Computed values

With LDA on r2SCAN+rVV10 geometries, we obtain for a free-standing wurtzite (P6_3mc) ZnO(0001) slab with 7 cation layers (2×2 cell, with 2 × (OH⁻ added on the positive face and H⁺ added on the negative face), doped with 1 Ga for Zn and 1 N for O per 36 Å² cell, dopants in the middle layers) (remark: not checked against measurements; sensitive to the arrangement of H; its sign can depend on which middle layer the dopants took) a vacuum-level offset of the doped film minus that of the undoped film (positively polarized surface relative to negatively polarized surface) of -0.19 eV.
With transition-state theory on rev-vdW-DF2//r2SCAN+rVV10, we obtain for the reaction H(g) + CH3* → CH2* + H2(g) (abstraction by a radical) at a surface Si atom on 2×1-reconstructed 3C-SiC(001) surface, otherwise fully H-terminated (H adsorbed on a neighbouring Si atom, 1.52 nm² slab cell) (remark: r2SCAN+rVV10 missed its lab check on barriers; a lower path may exist; the surface has already gained unpaired spins) a log10 of the rate constant in s⁻¹ from the adsorbed state at 1100 °C of 11.9, a log10 of the rate constant in s⁻¹ from the adsorbed state at 1350 °C of 12.3 and a log10 of the rate constant in s⁻¹ from the adsorbed state at 1600 °C of 12.6.
With HSE06, we obtain for the Ca–Cl complex (CaAl–ClO) in α-alumina [R-3c] (global-minimum configuration found for each charge state) (remark: the supercell may bias an open shell's anisotropy; not checked against measurements) a (+2/+1) charge transition level above the VBM at -1.5% hydrostatic volume change of 0.287 eV, a (+2/+1) charge transition level above the VBM at +1.5% hydrostatic volume change of 0.353 eV, a defect level E(+2/+1) − Ev, (001) biaxial strain of -2% of 0.271 eV, a defect level E(+2/+1) − Ev, (001) biaxial strain of +2% of 0.176 eV, a defect level E(+2/+1) − Ev in the most stable orientation, uniaxially stressed along [100] to -1% strain of 0.323 eV and a defect level E(+2/+1) − Ev in the most stable orientation, uniaxially stressed along [100] to +1% strain of 0.295 eV.
Calculations on a perfect crystal of fcc Cu (stretched perpendicular to the (117) plane at 0 K, zero lateral and shear strain, smallest unit cell, which cannot slip, positive values tensile) with r2SCAN yield a normal component of stress at 33.75% extension of 25.3 GPa, a normal component of stress at 34.5% extension of 25.3 GPa, a normal component of stress at 36% extension of 25.2 GPa, a normal component of stress at 39% extension of 25.0 GPa and a normal component of stress at 42% extension of 24.6 GPa.
Calculations on the reaction Ti(N(CH3)2)2Cl2* → Ti(N(CH3)2)Cl2* + N(CH3)2* on Al-terminated γ-TiAl(110) precovered with 17.5 Al per nm² (1.37 nm² surface supercell) with harmonic transition-state theory on rev-vdW-DF2 (remark: this method missed its lab check on clean surfaces' barriers; may be too fast, as any rise to the separated fragments isn't counted) yield a log10 of the rate constant of the forward reaction in s⁻¹ at 200 °C of 9.5, a log10 of the rate constant of the forward reaction in s⁻¹ at 300 °C of 10.3, a log10 of the rate constant of the forward reaction in s⁻¹ at 400 °C of 10.8 and a log10 of the probability of reaction per surface impingement from the gas at 300 °C of 0.0.
Calculations on SiH3(NMe2) adsorbed on hydroxylated monoclinic ZrO2(001), with 7.5 bridging OH per nm² (coverage 0.93 per nm², intact) with r2SCAN+rVV10 (remark: at best metastable, as a reacted form is lower in r2SCAN+rVV10) yield a q_ads (Bader, net) of 0.21 e and an adsorption-induced vacuum level shift of -0.06 eV.
Calculations on a surface O atom (bonded to Ga, and to Hf of the adsorbate; 0.6 Å below the adsorbate-free surface's top heavy atom) beside the adsorbed product of the step O-H* + O-Hf(NMe2)3* → (O)2Hf(NMe2)2* + HNMe2 (earlier: Hf(NMe2)4 binds at O-H and loses NMe2 as HNMe2) on amorphous InGaZnO4 with 6.9 OH per nm² (coverage 0.86 per nm²) with r2SCAN on r2SCAN+rVV10 geometries (remark: one small patch, and a learned potential made the glass; the surface is metastable, as it has a lower form; the product may have lower forms) yield an initial-state Bader charge of O (no core hole) of -1.25 e and a QTAIM charge of O in the presence of the core hole, including the hole's charge of -0.74 e.
Calculations on the transition state of the gas-phase insertion Pt(MeCp)(CH3)3 + SiHCl → Pt(SiHClCH3)(MeCp)(CH3)2 (on the S = 0 spin surface) with ωB97X-D3(BJ) yield a magnitude of ν_imag of 205 cm-1 and a Hirshfeld partial charge summed over the first reactant's atoms of 0.18 e.
With r2SCAN+rVV10, we obtain for a rearranged form of bare β-Ga2O3(010), after replacing 7.3 O per nm² by 2 F each (1.37 nm² cell) (remark: a rebuilt layer, which a real surface needn't reach) a shift of the vacuum level from the unmodified surface, relative to the potential deep in the slab of 0.72 eV.
Calculations on Ru-site Cu at the commensurate RuAl(110)/TaN(0001) heterointerface, with TaN in the WC structure type and Ta-terminated (A = 1.51 nm² per solute, coincidence lattice of 6:10 surface meshes, azimuthal rotation 24.7°, TaN strained by 1.6% and -0.5%) with RPBE (remark: the same calculation in r2SCAN missed its lab check; an idealized interface, with no sites tried inside the TaN; the conductor would break within itself first) yield a change in Griffith work of interfacial separation per solute atom (Rice-Wang, negative if embrittling), solute on the RuAl fracture surface of -0.61 eV.
With r2SCAN, we obtain for a Zn atom (bonded to 4 O at 1.91 to 2.18 Å) in amorphous Ga-Zn-O with Ga:Zn = 1:5 (quenched structure 4, no defects) (remark: such values missed their lab check; a learned potential made the glass; the sign means little, as η is near 1) a ⁶⁷Zn NQCC (C_Q) of 24.5 MHz and a quadrupolar asymmetry of 0.98.
Calculations on W diffusion along the coincidence interface of Ru(0001) with N-terminated wurtzite AlN(000-1) (matched at 4:3 surface cells, rotated by 30°, AlN strained by 0.5% and 0.5%) with PBEsol (remark: the same calculation in r2SCAN missed its lab check; an idealized interface) yield an Em of the substitutional W–Ru vacancy pair along [2-1-10] of 2.47 eV and an Em of the substitutional W–Ru vacancy pair along [01-10] of 2.47 eV.
Calculations on an O vacancy near the interface of SiO2 on the polar faces of 4H-SiC (5.2 Å into the amorphous SiO2 from interface 1, the Si face, (0001), of 4H-SiC against SiO2, total charge 0, reaction: Si-Si + NH3 → Si-NH2 + H-Si) with r2SCAN (remark: one path at one site in one model; an end point may not be fully relaxed; more than one step, with one saddle converged; not checked against measurements) yield a transition-state energy relative to the isolated neutral site and gas-phase NH₃ of 0.86 eV.
With harmonic transition-state theory on optB88-vdW//rev-vdW-DF2, we obtain for the reaction ScCp2Cl* + SiCl3* → ScCp2* + SiCl4* on Sc/Si-terminated ScSi(010) (axes c < a < b) (remark: the same calculation in rev-vdW-DF2 missed its lab check on barriers; the path's real top is probably higher; only an estimate, as no saddle converged; a reactant or product has no intact minimum) a log10 of the forward rate coefficient in s⁻¹ per surface site at 200 °C, for unit coverages of the reactants of -5.0, a log10 of the forward rate coefficient in s⁻¹ per surface site at 300 °C, for unit coverages of the reactants of -1.9 and a log10 of the forward rate coefficient in s⁻¹ per surface site at 400 °C, for unit coverages of the reactants of 0.2.
With HSE06-D3(BJ)//r2SCAN+rVV10 with a ωB97M-V cluster correction, we obtain for the etch step (*Ge)Ge(OH)3 + H(g) → *Ge• + GeH(OH)3(g) (H• breaking the last Ge-Ge back bond) on Ge(111) with one H on each top Ge atom (surface unit cell of 1.25 nm²) (remark: r2SCAN+rVV10 missed its lab check on barriers; no saddle was found; semilocal DFT tends to lower or remove radicals' barriers) an overall barrier including desorption (largest rise from any state to a later one) of 0.39 eV.
Calculations on the etch step (*C)2(*CH)CH + HF(g) → (*C)2CHF + *CH2 (HF breaking the C-C dimer bond) on mono-H-terminated diamond(100)-(2×1) with one H per dimer atom (1.01 nm² supercell) with RPBE//r2SCAN+rVV10 (remark: r2SCAN+rVV10 missed its lab check on barriers) yield an energy barrier from the adsorbed reactants to the transition state of 2.80 eV, a transition-state energy relative to the separated reactants of 2.83 eV and a backward barrier of 0.74 eV.